Calculated properties

Task: estimate the DFT (r2SCAN) result for monoclinic Lu2Si2O7 [C2/m].
Answer: optical permittivity ε_opt 3.10, min ω_opt(Γ) 91 cm⁻¹ and highest phonon frequency at Γ with the non-analytical term correction 1172 cm⁻¹

Task: estimate the DFT (PBEsol) result for monoclinic Sr2ScSbO6 [C2/m].
Answer: optical permittivity ε_opt 4.28, min ω_opt(Γ) 64 cm⁻¹ and highest phonon frequency at Γ with the non-analytical term correction 760 cm⁻¹